## Rb3Sr2US6 (C2/m, monoclinic)
r2SCAN+rVV10 results
site moments (U): 1.21 μB